wurtzite ZnO [P6₃mc, no. 186], Ni_{Zn} center, charge 0, spin 1, about Cs symmetry, nucleus: O with 4 Zn at 1.97 to 1.98 Å, 3.18 Å from the atom with the most spin
functional: r2SCAN on HSE06 geometries
quadrupole coupling eQVzz/h of ¹⁷O: -0.12 MHz
net spin on the atom (in its Voronoi cell): 0.002 electrons

baddeleyite-type HfO₂, Nb_{Hf}-Si_{Hf} associate, charge -2, spin 1/2, about C1 symmetry, nucleus: O with 1 Si at 1.68 Å and 2 Hf at 2.11 to 2.19 Å, 4.43 Å from the atom with the most spin
functional: r2SCAN on HSE06 geometries
remark: may be spin-contaminated
quadrupole coupling eQVzz/h of ¹⁷O: -3.13 MHz
net spin on the atom (in its Voronoi cell): -0.050 electrons

monoclinic Ga₂O₃, Mn_{Ga} center, charge -1, spin 5/2, on the Ga site with 6 O at a mean 2.00 Å, about Cs symmetry, nucleus: O with 2 Ga at 1.80 to 1.89 Å and 1 Mn at 2.09 Å, 2.09 Å from the atom with the most spin, mean of 2 alike
functional: r2SCAN on HSE06 geometries
quadrupole coupling eQVzz/h of ¹⁷O: -4.63 MHz
net spin on the atom (in its Voronoi cell): 0.066 electrons

zircon-type HfSiO₄, N_{O}-P_{Si} associate, charge +1, spin 1/2, about Cs symmetry, nucleus: O with 1 Si at 1.63 Å and 2 Hf at 2.11 to 2.31 Å, 2.8 Å from the atom with the most spin, mean of 2 alike
functional: HSE06 hybrid DFT
remark: the sign means little, as η is near 1
quadrupole coupling eQVzz/h of ¹⁷O: -2.81 MHz
field-gradient asymmetry η: 0.99

alpha-Al₂O₃, Taᵢ center, charge 0, spin 1/2, about C1 symmetry, nucleus: O with 4 Al at 1.85 to 2.09 Å, 3.16 Å from the atom with the most spin
functional: r2SCAN on HSE06 geometries
quadrupole coupling eQVzz/h of ¹⁷O: 2.54 MHz
net spin on the atom (in its Voronoi cell): 0.030 electrons

ZrSiO₄ [I4₁/amd, no. 141], F_{O}-F_{O} associate, charge +1, spin 1/2, about C2 symmetry, nucleus: O with 1 Si at 1.61 Å and 2 Zr at 2.14 to 2.20 Å, 2.14 Å from the atom with the most spin, mean of 2 alike
functional: HSE06 hybrid DFT
remark: this charge is never the stable one; the sign means little, as η is near 1
quadrupole coupling eQVzz/h of ¹⁷O: -2.85 MHz
field-gradient asymmetry η: 0.98

monoclinic ZrO₂, Si_{Zr}-Ta_{Zr} associate, charge 0, spin 1/2, about C1 symmetry, nucleus: O with 1 Si at 1.66 Å and 2 Zr at 2.14 to 2.20 Å, 1.66 Å from the atom with the most spin
functional: r2SCAN on HSE06 geometries
remark: this charge is never the stable one
quadrupole coupling eQVzz/h of ¹⁷O: -3.17 MHz
net spin on the atom (in its Voronoi cell): 0.052 electrons

rock-salt MgO, Ti_{Mg}-V_{Mg} associate, charge -1, spin 1/2, about Cs symmetry, nucleus: O with 1 Ti at 1.95 Å and 4 Mg at 2.01 to 2.15 Å, 1.95 Å from the atom with the most spin
functional: r2SCAN on HSE06 geometries
quadrupole coupling eQVzz/h of ¹⁷O: 1.34 MHz
net spin on the atom (in its Voronoi cell): -0.004 electrons